According to DFT-PBEsol, the orthorhombic PtPdSi₂(100) surface (Pmn2₁, #31) (5.3 Å thick film) (remark: doubtful: it includes the strain energy of another functional's geometry) has a surface energy σ of 1.58 J/m^2. According to PBE+D3, Al substituting for Ge (next to 1 Ge and 3 Si) in Ge3Si3C2 (P3m1) (1 in 12) has a density of electronic states g(E) within roughly 0.4 eV on either side of the Fermi level of 0.141 states/eV per atom.